Computed values

compound; theory; remark; migration barrier of the pair of substitutional Cl and a vacancy on Cu sites (along [1-10]) [eV]; migration barrier of the pair of substitutional Cl and a vacancy on Cu sites (along [33-2]) [eV]; migration barrier of the Cl interstitial or interstitialcy (along [1-10]) [eV]; migration barrier of the Cl interstitial or interstitialcy (along [33-2]) [eV]
Cl diffusion along the Σ11 (113)[1-10] symmetric tilt grain boundary in fcc Cu; DFT (r2SCAN); this method missed its lab check; 1.02; 1.25; 0.47; 1.04